- a free-standing (112) film of 8 cation layers cut from tetragonal (P42/nmc) ZrO2, indexed on a 3.6 × 3.6 × 5.2 Å cell, with 3 × (O replaced by NH) on each face per 37 Å² cell: r²SCAN on r²SCAN+rVV10 geometries (remark: not checked against measurements; the bare film is only metastable) energy per O-to-NH exchange on the clean film by reaction with NH3 and loss of H2O (products minus reactants) 0.932 eV
- unsupported (100) nanosheet comprising 6 cationic layers of orthorhombic Pca21-HfO2, polar axis ∥ c, double-sided HCl adsorption at 2 per 25 Å² per face: LDA on r²SCAN+rVV10 geometries (remark: not checked against measurements; the bare film is only metastable) adsorption energy per HCl relative to the bare film (negative if favorable) -1.779 eV
- unsupported (101) nanosheet comprising 6 cationic layers of orthorhombic Pca21-Hf0.5Zr0.5O2, polar axis along c, alternating Hf and Zr planes, 1 OH⁻ adsorbed on the positive surface and 1 H⁺ on the negative surface per 37 Å² cell: LDA on r²SCAN+rVV10 geometries (remark: not checked against measurements; the bare film is only metastable) reaction energy relative to the bare film per pair of charges added to the surfaces, with uptake of H2O (negative if favorable) -3.406 eV